DFT results

formula & space group & method & result \\
\hline
In5O12Y3 & Ia-3d, cubic & DFT (r2SCAN) & crystallographic density Dx 6.24 g/cc; energy above the convex hull of competing phases 105 meV per atom; cohesive energy per atom 5.43 eV atom⁻¹ \\
In5P3S3 & Pmm2, orthorhombic & hybrid DFT (HSE06) & theoretical minimum direct band gap 1.73 eV; theoretical band-gap energy (incl. SOC) 1.73 eV \\